* In₂NP (space group R3m), Hᵢ×, 28-atom host supercell: PBE density of states within about 0.4 eV of the Fermi level 0.102 states/eV per atom
* SnSi5C3Ge3 (space group P1), As substituting for Ge (site 1 of 3), 1 in 6: PBEsol density of states within about 0.4 eV of the Fermi level 0.144 states/eV per atom
* Li₂CSe₃ (space group P6₃/mcm): AM05 density of states within about 0.4 eV of the Fermi level 0.178 states/eV per atom
* Fe3AlH (space group Pm-3m): PBE density of states within about 0.4 eV of the Fermi level 0.726 states/eV per atom, spin polarisation near the Fermi level -66.76 %, largest spin moment on one atom 2.087 μB
* ordered NiGe₀.₅Si₀.₅ (space group P2₁/m), Ni_Ge×, 32-atom host supercell: r2SCAN density of states within about 0.4 eV of the Fermi level 0.381 states/eV per atom
* niobium oxide NbO (space group Pm-3m), Ta_Nb, 1 of 12 replaced: PBE density of states within about 0.4 eV of the Fermi level 0.397 states/eV per atom
* vanadium tantalum carbide VTaC₂ (space group R-3m), Nb_Ta, 1 of 7 replaced: LDA density of states within about 0.4 eV of the Fermi level 0.413 states/eV per atom
* Co-Cu-Al compound CoCuAl (space group F-43m), Fe_Co, 1 of 8 replaced: PBEsol (remark: doubtful) density of states within about 0.4 eV of the Fermi level 1.059 states/eV per atom, spin polarisation near the Fermi level 1.76 %, net spin moment of the cell 1.174 μB, largest spin moment on one atom 2.427 μB
* B2 NiAl: LDA density of states within about 0.4 eV of the Fermi level 0.406 states/eV per atom
* Si₂C (space group Fd-3m): PBE (remark: doubtful) density of states within about 0.4 eV of the Fermi level 0.292 states/eV per atom
* titanium germanide Ti₅Ge₃ (space group P6₃/mcm), V_Ti× (8-fold site), 32-atom host supercell: optB88-vdW density of states within about 0.4 eV of the Fermi level 0.811 states/eV per atom
* Ta₅NbC₃N₃ (space group Imm2): PBEsol density of states within about 0.4 eV of the Fermi level 0.328 states/eV per atom
* Ta2Mo2CN (space group I-4m2), Ti substituting for Mo, 1 in 10: PBEsol density of states within about 0.4 eV of the Fermi level 0.508 states/eV per atom
* Au5CuSn6 (space group P-3m1), neutral Sn vacancy (site 3 of 3), 36-atom cell: PBEsol density of states within about 0.4 eV of the Fermi level 0.360 states/eV per atom
* Ta₃AlC₂ MAX phase, N_C, 1 of 16 replaced: r2SCAN density of states within about 0.4 eV of the Fermi level 0.195 states/eV per atom
* sodium copper arsenide NaCuAs (space group P6₃/mmc): PBE+D3(BJ) (remark: doubtful) density of states within about 0.4 eV of the Fermi level 0.577 states/eV per atom
* La-Sc compound LaSc₇ (space group P-6m2): LDA density of states within about 0.4 eV of the Fermi level 1.745 states/eV per atom
* lead germanide PbGe₃ (space group P-4m2), V_Pb×, 32-atom host supercell: PBE density of states within about 0.4 eV of the Fermi level 0.313 states/eV per atom
* W₂MoGeSi₅ (space group I4mm): PBE density of states within about 0.4 eV of the Fermi level 0.151 states/eV per atom
* cadmium tin antimonide CdSnSb₂ (space group P3m1), V_Sb× (next to 3 Cd and 1 Sn), 36-atom host supercell: WC density of states within about 0.4 eV of the Fermi level 0.244 states/eV per atom
* Sb (space group Im-3m): revPBE (remark: doubtful) density of states within about 0.4 eV of the Fermi level 0.625 states/eV per atom
* tin germanide SnGe₅ (space group P3m1), V_Ge× (site 5 of 5), 24-atom host supercell: r2SCAN density of states within about 0.4 eV of the Fermi level 0.206 states/eV per atom
* titanium niobium tantalum carbide TiNb₂TaC₄ (space group P2/m), V_Ti×, 32-atom host supercell: r2SCAN density of states within about 0.4 eV of the Fermi level 0.270 states/eV per atom
* LiPd (space group P-6m2): PBE density of states within about 0.4 eV of the Fermi level 0.317 states/eV per atom